DFT results

Ti4WCo3 in P4/mmm by DFT-r2SCAN → atomic volume 13.7 Å3/atom
Mn3Cr4Fe3CoSi5 in R3m by DFT-r2SCAN (remark: doubtful) → atomic volume 11.7 Å3/atom